Calculated properties

When Ba3Fe2PbO9 (space group P-3m1) is calculated with DFT-r2SCAN (remark: not the ground state), the mass per unit volume is 7.285 g/cm3, the mean distance to the closest neighbouring atom is 2.136 Å, the cell parameter a is 5.724 Å, the lattice constant c is 7.029 Å and the average distance from the Pb site to its 6 nearest neighbors is 2.158 Å.